Computed values

| formula | space group | case | functional | remark | result |
|---|---|---|---|---|---|
| Ge3Si3N8 | R-3m | neutral Ge vacancy (4-fold site), 28-atom cell | DFT-PBE | doubtful | cell spin magnetic moment 0.000 μ_B |
| tetragonal BaTiO3 | P4mm | neutral Ba vacancy, 40-atom cell | r2SCANh | doubtful | cell spin magnetic moment 2 μ_B |
| MnBi2Te4 | - | Sn substituting for Bi in a sheet, 25% Sn | DFT-PBEsol | - | cell spin magnetic moment 9 μ_B; highest spin moment of any atom 3.970 μ_B |
| In2GaAl2P5 | Cm, monoclinic | neutral indium vacancy defect (Vac_In) (site 2 of 2), 30-atom cell | DFT-PBEsol | doubtful | cell spin magnetic moment 0.037 μ_B; highest spin moment of any atom 0.006 μ_B |
| titanium dioxide | P6222, hexagonal | ytterbium on the titanium site (Yb_Ti), 1 in 9 | DFT-r2SCAN | - | cell spin magnetic moment 2 μ_B; highest spin moment of any atom 1.087 μ_B |
| AlBNP | P3m1, trigonal | neutral boron antisite on the phosphorus site (B_P), under -1% of biaxial strain in the (0001) plane (on the ordered crystal's own axes), 36-atom cell | DFT-PBE | doubtful | cell spin magnetic moment 0.215 μ_B; highest spin moment of any atom 0.033 μ_B |
| cuprous oxide | Pn-3m, cubic | magnesium on the copper site (Mg_Cu), 25% Mg | PBE+D3(BJ) | doubtful | cell spin magnetic moment 0.000 μ_B; highest spin moment of any atom 0.000 μ_B |
| MgZn3S3Te | P3m1, trigonal | phosphorus on the tellurium site (P_Te), 1 in 4 | DFT (LDA) | doubtful: the moment doesn't fit the electron count, so bands are partly filled on this k-mesh | cell spin magnetic moment 0.525 μ_B; highest spin moment of any atom 0.124 μ_B |
| Cu2GaAlS4 | I-4, tetragonal | neutral copper antisite on the gallium site (Cu_Ga), 32-atom cell | DFT-PBE | doubtful | cell spin magnetic moment 0.259 μ_B; highest spin moment of any atom 0.026 μ_B |
| wolframite nickel tungstate | - | chromium on the nickel site (Cr_Ni), 1 in 4 | DFT-PBE | - | cell spin magnetic moment 7.999 μ_B; highest spin moment of any atom 2.729 μ_B |
| Li2NbAsO6 | R3, rhombohedral | tin on the arsenic site (Sn_As), 1 in 4 | DFT-PBE | - | cell spin magnetic moment 1 μ_B; highest spin moment of any atom 0.126 μ_B |
| InScZnO4 | R3m, rhombohedral | neutral zinc vacancy defect (Vac_Zn), 28-atom cell | DFT-PBEsol | doubtful | cell spin magnetic moment 2 μ_B |
| ZrSiC2 | P63mc, hexagonal | neutral carbon vacancy defect (Vac_C) (4-fold site), 32-atom cell | WC | doubtful | cell spin magnetic moment 0.478 μ_B; highest spin moment of any atom 0.110 μ_B |
| Pb2SSe | R-3m | P substituting for S, 25% P | revPBE | doubtful | cell spin magnetic moment 0.000 μ_B; highest spin moment of any atom 0.000 μ_B |
| GeSi2 | P3m1, trigonal | phosphorus on the silicon site (P_Si) (next to 4 Si), 1 in 16 | MS2 | doubtful: the moment doesn't fit the electron count, so bands are partly filled on this k-mesh | cell spin magnetic moment 0.556 μ_B; highest spin moment of any atom 0.031 μ_B |
| Ge5Si9 | P1, triclinic | neutral germanium vacancy defect (Vac_Ge) (site 1 of 5), 28-atom cell | DFT-HSE06 | doubtful: the k-mesh, or the interpolation on it, may be too coarse | cell spin magnetic moment 0.000 μ_B; highest spin moment of any atom 0.000 μ_B |
| S | P3221 | I substituting for S, 1 in 27 | DFT-PBE | - | cell spin magnetic moment 0.999 μ_B; highest spin moment of any atom 0.178 μ_B |
| WMoS2Se2 | Pm, monoclinic | vanadium on the molybdenum site (site 2 of 2), 1 in 4 | PBE+D3(BJ) | doubtful | cell spin magnetic moment 0.184 μ_B; highest spin moment of any atom 0.066 μ_B |
| Mo2SSe3 | P3m1, trigonal | niobium on the molybdenum site (Nb_Mo) (next to 6 Se), 25% Nb | DFT-PBE | doubtful | cell spin magnetic moment 0.292 μ_B; highest spin moment of any atom 0.262 μ_B |
| Ba2TiSnO6 | Fm-3m | neutral Sn vacancy, 40-atom cell | DFT-HSE06 | doubtful | cell spin magnetic moment 4 μ_B |
| In2SeS | P-6m2, hexagonal | cadmium on the indium site (Cd_In) (next to 1 In and 3 Se), 1 in 16 | PBE+D3(BJ) | doubtful: the moment doesn't fit the electron count, so bands are partly filled on this k-mesh | cell spin magnetic moment 0.555 μ_B; highest spin moment of any atom 0.022 μ_B |
| LiF2H | R-3m, rhombohedral | sulfur on the fluorine site (S_F), 1 in 16 | PBE+D3 | - | cell spin magnetic moment 1 μ_B; highest spin moment of any atom 0.788 μ_B |
| Ga4Se3S | P3m1, trigonal | silicon on the gallium site (Si_Ga) (site 3 of 4), 25% Si | r2SCAN+D3(BJ) | doubtful | cell spin magnetic moment 0.118 μ_B; highest spin moment of any atom 0.023 μ_B |
| Sr2LaRuO6 | R-3, rhombohedral | scandium on the lanthanum site (Sc_La), 1 in 4 | DFT-PBEsol | not the ground state; doubtful: the moment doesn't fit the electron count, so bands are partly filled on this k-mesh | cell spin magnetic moment 11.5 μ_B; highest spin moment of any atom 1.421 μ_B |